Within DFT (r2SCAN), ordered LaGa₀.₅Al₀.₅ [P4/mmm] is found to have a L* value of 82, a colour parameter a* of -3, a colour coordinate b* of -4 and a CIELAB chroma C* of 5. YRuIn₅ [P4/mmm] was studied in DFT (r2SCAN), where its L* value equals 78, its colour parameter a* equals 0.00, its colour coordinate b* equals -4 and its CIELAB chroma C* equals 4. Within DFT (r2SCAN), YMg₂Rh₃ [P-3m1] is found to have a L* value of 80, a colour parameter a* of -2, a colour coordinate b* of 5 and a CIELAB chroma C* of 6. Zr2TiInC [P4/mmm] was studied in DFT (r2SCAN), where its L* value equals 76, its colour parameter a* equals -1, its colour coordinate b* equals -4 and its CIELAB chroma C* equals 4. Within DFT (r2SCAN), Y3Rh4In4 [Immm] is found to have a L* value of 82, a colour parameter a* of -3, a colour coordinate b* of 4 and a CIELAB chroma C* of 5. Within DFT (r2SCAN), Sr₄Tl₂N [I4₁/amd] is found to have a L* value of 75, a colour parameter a* of 2, a colour coordinate b* of 4 and a CIELAB chroma C* of 4. Ca₃Ni₄Ga₂ [C2/m] was studied in DFT (r2SCAN), where its L* value equals 78, its colour parameter a* equals 3, its colour coordinate b* equals 1 and its CIELAB chroma C* equals 3. Within DFT (r2SCAN), SrPtSn2Si [I4mm] is found to have a L* value of 77, a colour parameter a* of 1, a colour coordinate b* of -5 and a CIELAB chroma C* of 5. HfTi₂Ni₂ [P4/mbm] was studied in DFT (r2SCAN), where its L* value equals 79, its colour parameter a* equals 2, its colour coordinate b* equals 3 and its CIELAB chroma C* equals 3. Within DFT (r2SCAN), Ni₂ZnGa [P4/mmm] is found to have a L* value of 75, a colour parameter a* of 0.00, a colour coordinate b* of 12 and a CIELAB chroma C* of 12. Within DFT (r2SCAN), PtSeCl [P4₂/mmc] is found to have a L* value of 76, a colour parameter a* of -2, a colour coordinate b* of 4 and a CIELAB chroma C* of 4. Mg₂Pd₃Au₃ [Pmmm] was studied in DFT (r2SCAN), where its L* value equals 83, its colour parameter a* equals 0.00, its colour coordinate b* equals 3 and its CIELAB chroma C* equals 3. La2Pt4AuGa3 [P-4m2] was studied in DFT (r2SCAN), where its L* value equals 75, its colour parameter a* equals 3, its colour coordinate b* equals 7 and its CIELAB chroma C* equals 7. Within r2SCAN+rVV10, Th₂GeSe [R-3m] is found to have a L* value of 64, a colour parameter a* of 0.00, a colour coordinate b* of -2 and a CIELAB chroma C* of 2. Mg2Ti2Pt3 [R3m] was studied in DFT (r2SCAN), where its L* value equals 78, its colour parameter a* equals 2, its colour coordinate b* equals 10 and its CIELAB chroma C* equals 11. Zr3Te [P21/m] was studied in DFT (r2SCAN), where its L* value equals 77, its colour parameter a* equals 0.00, its colour coordinate b* equals 2 and its CIELAB chroma C* equals 2.